| compound | space group | system | functional | remark | result |
|---|---|---|---|---|---|
| Ni6Pt | R-3m, No. 166 | - | EAM (force field) | - | bulk modulus 179 GPa |
| Pd2AgSb | - | (110) film, about 9 Å thick (on the ordered crystal's own axes) | BLYP | - | workfunction 4.2 eV |
| Ga2V2Nb | - | (001)-oriented film, about 10 Å thick ({110} on the underlying tetragonal axes) | PBEsol | - | density of states N(E) averaged over approximately EF ± 0.2 eV 1.025 states/eV per atom; spin polarization near the Fermi level -1.63 %; maximum local spin moment 1.046 Bohr magnetons |
| ThBaP2O8 | C2/c, No. 15 | v_{Th}[0] defect, 48-atom cell | PBEsol | - | total spin moment per cell 4 Bohr magnetons; maximum local spin moment 0.292 Bohr magnetons |
| Cu11NiPt4 | Fmmm, No. 69 | - | SCAN+rVV10 | - | density of states N(E) averaged over approximately EF ± 0.4 eV 0.639 states/eV per atom |
| MnRh3Ga2 | P-3m1 | - | PBEsol+DMFT | - | largest lasting magnetic moment of any d shell in the paramagnetic regime 3.913 Bohr magnetons; max. d-shell μ_inst 4.025 Bohr magnetons |
| In3Au8 | C2/m, No. 12 | - | r2SCAN-L | - | density of states N(E) averaged over approximately EF ± 0.4 eV 0.274 states/eV per atom |
| PbFrF3 | R3c, No. 161 | In_{Pb} defect, 1 in 6 | optPBE-vdW | doubtful | calculated widest band gap in the vicinity of the Fermi level 1.785 eV; calculated highest occupied to lowest unoccupied eigenvalue gap 0.093 eV |
| silicon ditelluride | P21/c, No. 14 | 2D slab, 2 layers | r2SCAN+D3(BJ) | - | EA 3.9 eV |
| AlGa2PAs2 | C2, No. 5 | Ga_{i}[0] defect, 48-atom cell | PBEsol+D3 | - | calculated widest band gap in the vicinity of the Fermi level 1.082 eV; calculated highest occupied to lowest unoccupied eigenvalue gap 0.000 eV |
| AgLaSrS2Te | Cmcm, No. 63 | v_{Te}[0] defect, 36-atom cell, from the pure elements | r2SCAN | - | formation energy 2.4 eV |
| AlGa2N3 | Cc, No. 9 | Mn_{Al} defect, 1 in 6 | WC | - | total spin moment per cell 4 Bohr magnetons; maximum local spin moment 3.583 Bohr magnetons |